{"compound": "free pair of neutral hydrogen and chlorine atoms", "system": "lowest-lying state found, central collision (b = 0), energy in the centre-of-mass frame", "method": "scalar-relativistic LDA", "remark": "not checked against measurements", "turning-point distance for a collision energy of 1 eV [Å]": 0.875, "turning-point distance for a collision energy of 3 eV [Å]": 0.835, "turning-point distance for a collision energy of 10 eV [Å]": 0.741, "turning-point distance for a collision energy of 30 eV [Å]": 0.603, "turning-point distance for a collision energy of 100 eV [Å]": 0.4136, "turning-point distance for a collision energy of 300 eV [Å]": 0.2431}